Computed values

1. L12 TiPd3: RPBE (remark: doubtful) electronic DOS in a window of about ±0.2 eV centered on the Fermi energy 0.387 states/eV per atom
2. Ga4C [P-43m], under 6 GPa: LDA+SOC electronic DOS in a window of about ±0.2 eV centered on the Fermi energy 0.306 states/eV per atom